Computed values

| Crystal | Symmetry | Case | Theory | Largest long-lived d-shell local moment in the paramagnetic state [Bohr magnetons] | Largest instantaneous d-electron local moment [Bohr magnetons] | Ratio of the quasiparticle effective mass to the band mass |
|---|---|---|---|---|---|---|
| trigonal CoAl3 | P-3m1, trigonal | - | PBEsol+DMFT | 0.337 | 1.389 | 1.567 |
| ScFeGe | I4/mmm | (100) surface, 7.8 Å film | PBEsol+DMFT | 1.440 | 2.082 | 2.040 |